Calculated properties

Fe0.5Al0.5Pt3 in Pm-3m, random alloy / r2SCAN / mean nearest neighbour distances (Fe–Pt) 2.75 Å / mean nearest neighbour distances (Al–Pt) 2.75 Å
Hf0.75V0.25O2 in P21/c, random alloy / r2SCAN / mean nearest neighbour distances (Hf–O) 2.12 Å / mean nearest neighbour distances (V–O) 1.98 Å
Cu0.125Ag0.875AlTe2 in I-42d, #122, disordered solid solution / r²SCAN+rVV10 / mean nearest neighbour distances (Cu–Te) 2.60 Å / mean nearest neighbour distances (Ag–Te) 2.77 Å
LaCu0.25Rh0.75Ge2 in Cmcm, #63, disordered solid solution / r2SCAN / mean nearest neighbour distances (Cu–Ge) 2.48 Å / mean nearest neighbour distances (Rh–Ge) 2.48 Å
CuGa0.5Fe0.5S2 in I-42d, #122, disordered solid solution / r2SCAN / mean nearest neighbour distances (Ga–S) 2.29 Å / mean nearest neighbour distances (Fe–S) 2.27 Å
CdSSe (36.4% Se) in P63mc, #186, disordered solid solution / r²SCAN+rVV10 / mean nearest neighbour distances (Cd–S) 2.54 Å / mean nearest neighbour distances (Cd–Se) 2.63 Å
Mg2Si0.486Sn0.514 in Fm-3m, #225, disordered solid solution / r2SCAN / mean nearest neighbour distances (Mg–Si) 2.79 Å / mean nearest neighbour distances (Mg–Sn) 2.89 Å
Pt0.952Hf0.048Se2 in P-3m1, #164, disordered solid solution / r²SCAN+rVV10 / mean nearest neighbour distances (Pt–Se) 2.51 Å / mean nearest neighbour distances (Hf–Se) 2.67 Å
Sc2S1.9Se1.1 in Fddd, #70, disordered solid solution / r2SCAN / mean nearest neighbour distances (Sc–S) 2.59 Å / mean nearest neighbour distances (Sc–Se) 2.69 Å
Cr0.5Mn0.5Au4 in I4/m, #87, disordered solid solution / r2SCAN / mean nearest neighbour distances (Cr–Au) 2.88 Å / mean nearest neighbour distances (Mn–Au) 2.88 Å
Cu2GeTe2.267Se0.733 in Imm2, #44, disordered solid solution / r²SCAN+rVV10 / mean nearest neighbour distances (Cu–Te) 2.54 Å / mean nearest neighbour distances (Cu–Se) 2.40 Å / mean nearest neighbour distances (Ge–Te) 2.64 Å / mean nearest neighbour distances (Ge–Se) 2.47 Å
Zr0.925Si0.075O2 in P21/c, #14, disordered solid solution / r2SCAN / mean nearest neighbour distances (Zr–O) 2.17 Å / mean nearest neighbour distances (Si–O) 2.06 Å
HfMnAl in P63/mmc, random alloy / r2SCAN / mean nearest neighbour distances (Hf–Mn) 3.03 Å / mean nearest neighbour distances (Hf–Al) 3.05 Å / mean nearest neighbour distances (Mn–Mn) 2.57 Å / mean nearest neighbour distances (Mn–Al) 2.61 Å / mean nearest neighbour distances (Al–Al) 2.66 Å
RhAl0.25Mn0.75 in Pm-3m, #221, disordered solid solution / r2SCAN / mean nearest neighbour distances (Rh–Al) 2.59 Å / mean nearest neighbour distances (Rh–Mn) 2.63 Å
SrMo0.75Ge0.25O3 in P4/mmm, random alloy / r²SCAN+U / mean nearest neighbour distances (Mo–O) 2.02 Å / mean nearest neighbour distances (Ge–O) 1.92 Å
La3Ta0.5Sb0.5O7 in Cmcm, random alloy / r2SCAN / mean nearest neighbour distances (Ta–O) 2.00 Å / mean nearest neighbour distances (Sb–O) 2.00 Å